1. CsKReF6 (P-31c): r2SCAN shifted to the HSE06 gap refractive index at 589 nm (across c) 1.44, refractive index at 589 nm (along c) 1.43
2. hexagonal Mg$_{4}$RuIrSi$_{2}$ (P$\bar{6}$m2): DFT-r2SCAN energy of formation -0.49 eV/atom
3. cubic V$_{3}$Ga$_{2}$N (P4$_{1}$32): DFT-r2SCAN nearest neighbours (V–N) 2.05 Å, nearest neighbours (Ga–Ga) 2.43 Å
4. CaTeSe2 (P4/mmm): r2SCAN+rVV10 colour CIELAB (L*) 98, colour CIELAB (a*) -4, colour CIELAB (b*) 11, colour CIELAB (C*) 12